{"compound": "monoclinic Ba7Hf4O17", "space_group": "C2/c, No. 15", "system": "gap: HSE06, wavelength: 589, thickness: 500", "method": "r2SCAN with spin-orbit coupling, by independent particles and with the shift to HSE06's gap", "spread in the absorption edge across light polarizations with SOC [eV]": 0.01, "optical absorption coefficient at 589 nm including spin-orbit coupling [per μm]": 0, "maximum theoretical photovoltaic efficiency of a 500 nm thick absorber layer including spin-orbit coupling [%]": 0.0, "high-frequency dielectric constant in the independent-particle approximation with spin-orbit coupling": 3.86, "Abbe number with SOC": 42.9}
{"compound": "tetragonal Pb3O4H2", "space_group": "P-421c, No. 114", "system": "gap: HSE06, wavelength: 589, thickness: 500", "method": "r2SCAN with spin-orbit coupling, by independent particles and with the shift to HSE06's gap", "spread in the absorption edge across light polarizations with SOC [eV]": 0.04, "optical absorption coefficient at 589 nm including spin-orbit coupling [per μm]": 0, "maximum theoretical photovoltaic efficiency of a 500 nm thick absorber layer including spin-orbit coupling [%]": 0.6, "high-frequency dielectric constant in the independent-particle approximation with spin-orbit coupling": 4.81, "Abbe number with SOC": 14.0}